DFT results

crystal & space group & method & magnetic-ion PDOS normalized to the total DOS at the poorer DMFT gap edge (0 when the gap is absent or determined by a wide band) [%] \\
\hline
Ti2CN & P4/mmm & r2SCAN+DMFT at 600 K with a fixed double counting & 0.00 \\